First-principles data

formula	symmetry	case	method	result
Sc2C	P-3m1	(11-20) surface, 8.2 Å film	DFT (r2SCAN)	workfunction 3.03 eV
BaNa$_2$SiSe$_4$	I-42m	-	PET-OMat-S+D3(BJ) (machine-learned potential)	C11 61.27 GPa; C12 19.89 GPa; C13 18.52 GPa; C33 45.86 GPa; C44 11.90 GPa
Ag4Cu	C2/c	(110) surface, 8.7 Å film	hybrid DFT (HSE06)	calculated bandgap 0.00 eV
Pt$_3$Si	C2/m	Mn dopant on a Si site, 1 in 8	hybrid DFT (HSE06)	D(E) averaged from about 0.4 eV below to about 0.4 eV above E$_F$ 0.299 states/eV per atom; spin polarisation near the Fermi level -0.28 %; cell spin magnetic moment 5.032 Bohr magnetons; largest local magnetic moment (spin contribution) 4.339 Bohr magnetons